Compound, Symmetry, Case, Theory, Remark, Result, experiment
VMnIrCo, Pmmm, -, DFT-PBEsol, doubtful, magnetocrystalline anisotropy K per atom (K > 0 for an easy axis) -0.183 meV/atom; E_MCA/V (easy axis positive) -2.468 MJ/m³, -
AuAgPt6, P4/mmm, +1.5% equibiaxial strain in (001), DFT-PBEsol, doubtful, strain energy 4.064 meV/atom, -
K2SI3Br3, Fmm2, -, M06-2X, -, calculated band-gap energy 3.47 eV, -
ordered HgSe0.125Te0.875, R3m, -, DFT-r2SCAN, -, crystal density 7.680 g/cc; mean NN distance 2.816 angstrom; unit-cell edge length a 4.621 angstrom; lattice parameter c 90.40 angstrom; mean distance between the mercury site and the 4 closest atoms 2.829 angstrom, -
La2PbSe3, P-3m1, -, BLYP, -, E_f -1.54 eV atom⁻¹, -
LiSr2O2I, R-3m, -, DFT-PBEsol, -, εs 7.7, -
Pb7Se3Te4, R3m, -, DFT-PBEsol, -, E_f -0.44 eV atom⁻¹, -
CrSeBr, C2/m, ↑↑ spin arrangement, rVV10, -, unit-cell edge length a 13.54 angstrom; unit cell dimension b 3.658 angstrom; lattice parameter c 6.478 angstrom; crystal density 4.927 g/cc; mean NN distance 2.547 angstrom, -
CuRu9Fe2, P4/mmm, -, PBEsol+SOC, -, electronic density of states near the Fermi level (within about 0.4 eV) 1.165 states/eV per atom; maximum local spin moment 0.955 μ_B; largest absolute orbital contribution to an atom's magnetic moment 0.035 μ_B, -
Ni4PdCoPt2Si4, Fmm2, -, PET-OMAD-S (machine-learned potential), -, atomic volume 12.1 Å3/atom, -
NiAg, Pmma, spins alternating (010) planes, DFT-HSE06, -, magnetization M 0.00 μB per atom, -
wurtzite CdS, P63mc, +4.5% [0001]/[11-20] shear strain, sX-LDA, -, calculated band-gap energy 1.69 eV, unstrained CdS (P63mc): band gap = 2.42 eV (bulk)